First-principles data

HSE06 hybrid DFT run on an O vacancy near the interface of amorphous ZrO2 on amorphous Al2O3, 0.6 Å into the amorphous ZrO2 from interface 2, at a site bonded to 1 Al + 3 Zr (remark: one site in one model; a nearby site is lower; a lower state of another sort isn't counted; a lower structure may be missing; this method missed its lab check) finished: transition level above valence band of amorphous ZrO2 (+2/0) = 3.52 eV, transition level below conduction band of amorphous ZrO2 (+2/0) = 1.54 eV, transition level above valence band of amorphous Al2O3 (+2/0) = 3.13 eV, transition level below conduction band of amorphous Al2O3 (+2/0) = 2.31 eV